According to LDA+SOC, VPt (Pm-3m) has a DOS within ~0.2 eV of EF of 1.870 states/eV per atom, a maximum atom-resolved spin moment of 1.298 μB and a largest absolute orbital contribution to an atom's magnetic moment of 0.070 μB.
According to r2SCAN+SOC, Ta2CrFe (P4/mmm) has a DOS within ~0.2 eV of EF of 0.627 states/eV per atom, a maximum atom-resolved spin moment of 1.470 μB and a largest absolute orbital contribution to an atom's magnetic moment of 0.049 μB.